Simulation summary

Formula	Case	Functional	Remark	Minimum energy thermochemically required for the reaction at 0 K [eV]
polar dissociation of an isolated CHClI2 molecule to CHI2⁺ and Cl⁻ by electron impact	-	ωB97M-V//ωB97X-D3(BJ)	not checked against measurements	7.38
gas-phase dissociative ionization e⁻ + CoCp(C2H4) → Co(C2H4)⁺ + Cp + 2 e⁻	-	PBE0-D3(BJ)//ωB97X-D3(BJ)	not checked against measurements	10.03
the gas-phase dissociative ionization e⁻ + InCp → In + Cp⁺ + 2 e⁻	-	ωB97M-V//ωB97X-D3(BJ)	not checked against measurements	11.48
S(O)H + H⁻ channel of DEA to gaseous S(O)H2	-	ωB97M-V//ωB97X-D3(BJ)	not checked against measurements	1.60
dissociative attachment process e + AuBr2 → Br + AuBr⁻ in the gas phase	-	r2SCAN-D4//ωB97X-D3(BJ)	not checked against measurements	0.42
gas-phase dissociative ionization e⁻ + CuF(vtms) → CuF⁺ + SiMe3(vinyl) + 2 e⁻	vtms: vinyltrimethylsilane	PBE0-D3(BJ)//ωB97X-D3(BJ)	not checked against measurements	12.33
gas-phase dissociative ionization e⁻ + WCl5(OiPr) → WCl5 + OiPr⁺ (rearranged) + 2 e⁻	-	PBE0-D3(BJ)//ωB97X-D3(BJ)	not checked against measurements	8.52
gas-phase dissociative ionization e⁻ + HfCl3(OPh) → HfCl3⁺ + OPh + 2 e⁻	-	PBE0-D3(BJ)//ωB97X-D3(BJ)	not checked against measurements	12.23
gas-phase dissociative ionization e⁻ + SiMe(OMe)2 → Si(OMe)2⁺ + CH3 + 2 e⁻	-	r2SCAN-D4//ωB97X-D3(BJ)	not checked against measurements	10.06
the gas-phase dissociative electron attachment e⁻ + HfMeCl2 → HfMeCl⁻ + Cl	-	ωB97M-V//ωB97X-D3(BJ)	not checked against measurements	4.42
formation of the TeH⁺/SH⁻ ion pair in electron collisions with free TeH(SH) molecules	-	CCSD(T)//ωB97X-D3(BJ)	not checked against measurements	8.82
gas-phase dissociative ionization e⁻ + Ir(thd)(CO) → Ir(CO) + thd⁺ (rearranged) + 2 e⁻	thd: 2,2,6,6-tetramethyl-3,5-heptanedionato	ωB97M-V//ωB97X-D3(BJ)	not checked against measurements	9.67